Simulation summary

model Cu native oxide (Cu2O(100), [μ-OH] = 5.6 nm⁻²) vs. a-SiO2 ([OH] = 4.1 nm⁻²), initial uptake of HfCl4 after the inhibitor butanethiol (100 Pa; a full layer wherever it stays), gas-phase precursor at a pressure of 10 Pa; transition-state theory on rev-vdW-DF2//r2SCAN+rVV10 (no better than guessing on published processes) (remark: this method missed its lab check on sticking probabilities; first steps on ideal surfaces, not a film's selectivity; one patch of a glass that a learned potential made; the slab has a lower form; this approach missed its lab check on selectivity; uptake on oxidised Cu may be too low); base-10 logarithm of the oxidized-Cu-to-SiO2 uptake rate ratio at 250 °C -40.9; base-10 logarithm of the oxidized-Cu-to-SiO2 uptake rate ratio at 350 °C -34.3